DFT results

crystal; symmetry; case; method; result
Ba2Ti5O9; P4/mmm; -; PBEsol+DMFT at 600 K, paramagnetic; "mass enhancement by DMFT 1.33; electronic heat capacity coefficient γ by DMFT, per formula unit 26.3 mJ/(mol K²); instantaneous local moment by DMFT 1.471 μB; lasting local moment by DMFT 0.27 μB; paramagnet's gap by DMFT 0.0 eV"
MgCN2; R-3m; -; AFQMC on the volume (with the RPA's size correction); "bulk modulus by AFQMC 95.5 GPa; volume by AFQMC 10.88 Å³ per atom; correction by AFQMC to the volume 0.2 %"
Pd7Sn; Fm-3m; -; the RPA on formation and cohesion (on r2SCAN's orbitals); cohesive energy by the RPA 3.86 eV per atom
Mn2Ge; P63/mmc; -; r2SCAN+DMFT at 600 K with a fixed double counting, paramagnetic; "paramagnet's gap by DMFT 0.0 eV; largest instantaneous local moment along one axis by DMFT 3.51 μB; paramagnet's largest lasting local moment along one axis by DMFT 3.29 μB"
CaB2C6; P6/mmm; -; r2SCAN+rVV10; energy of formation -0.21 eV/atom
Ti2NbSi2; P4/mbm; -; r²SCAN; bulk modulus 167 GPa
β-divanadium pentoxide; -; -; r2SCAN+rVV10; net moment 0.00 μB/atom
TiAsTe; Immm; -; r²SCAN; "logarithmic mean energy of the phonons that couple in r2SCAN 18.5 meV; product of λ and the phonons' mean square energy in r2SCAN 58 meV²"
ScNiSn; Pnma; (201) surface, without spin polarization; r²SCAN; surface energy 1.35 J/m2
Sr2CaO3; Fddd; -; r²SCAN; net moment 0.00 μB/atom
Ca3SbBO3; P63/mmc; (11-24) surface; r²SCAN; surface energy 0.94 J/m2
Zn2V4O9; P-1; double counting: fixed, bands: r2scan, kelvin: 600; r2SCAN+DMFT at 600 K with a fixed double counting; magnetic ions' share of the states at the poorer edge of the gap by DMFT, taken as 0 if there is no gap or a wide band sets it 0.00 %